DFT results

Calculations on Mg7Ba6F26 [Immm] with r2SCAN yield a high-frequency relative permittivity of 2.27, an ionic dielectric constant of 8.50, an optical refractive index of 1.51, a birefringence δ of 0.009, a below-gap reflectance of 0.041 and a clamped-ion polarisability of 37.7 Å³ per formula unit. Calculations on GeVO4 [Cmmm] with r²SCAN+U yield a mean phonon frequency ⟨ω⟩ for Ge atoms of 270 cm-1, a mean phonon frequency ⟨ω⟩ for V atoms of 312 cm-1 and a mean phonon frequency ⟨ω⟩ for O atoms of 498 cm-1. With r2SCAN, we obtain for Cd2Ge2AsP3 [C2] a mean phonon frequency ⟨ω⟩ for Cd atoms of 100 cm-1, a mean phonon frequency ⟨ω⟩ for Ge atoms of 190 cm-1, a mean phonon frequency ⟨ω⟩ for As atoms of 178 cm-1 and a mean phonon frequency ⟨ω⟩ for P atoms of 293 cm-1. With r²SCAN+rVV10, we obtain for AgCd2GaSe4 [I-42m] (at 300 K) a phononic part of the thermal conductivity for heat flow along the crystallographic a axis of 1.6 W m-1 K-1, a lattice contribution to the b-axis thermal conductivity of 1.6 W m-1 K-1 and a phonon thermal conductivity parallel to c of 1.6 W m-1 K-1. With r²SCAN + SOC, we obtain for electrons in sulphohalite (Na6S2O8ClF) a Seebeck coefficient α for a doping density of 1e+18/cm³ at 300 K of -417 μV K⁻¹, a Seebeck coefficient α for a doping density of 1e+19/cm³ at 300 K of -225 μV K⁻¹ and a Seebeck coefficient α for a doping density of 1e+20/cm³ at 300 K of -75 μV K⁻¹. With r2SCAN, we obtain for Pd5B2 [C2/c] a Δa/a_0 in percent at a ΔV/V_0 of 1% of 0.43, a per cent change in b-axis length for a unit-cell volume change of 1 per cent of 0.26 and a Δc/c (%) per 1% ΔV/V of 0.31. Calculations on holes in Sn2CdMgAs4 [I-4] with r²SCAN + SOC (remark: The undoped crystal's own electrons and holes change the coefficient by 10 μV/K or more up to 10¹⁸ per cm³ at 600 K and up to 10¹⁹ at 900 K, and the second set's often at heavier doping and lower temperature too. Those values, of which some even have their sign reversed, hang on the gap, and on giving electrons and holes the same relaxation time. r2SCAN usually makes a gap too narrow. HSE06 gives these bands a gap of 0.80 eV) yield a (S²σ/τ)_max at T = 300 K subject to abs(S) ≥ 100 μV/K of 7.3 ×10¹⁰ W/(m K² s) and a (S²σ/τ)_max at T = 600 K subject to abs(S) ≥ 100 μV/K of 30 ×10¹⁰ W/(m K² s). Calculations on Dy2O2S [P-3m1] (temp. 300 K) with r2SCAN yield a frequency at 50% cumulative lattice thermal conductivity for 100 nm grains of 92 cm-1 and a frequency at 90% cumulative lattice thermal conductivity for 100 nm grains of 184 cm-1.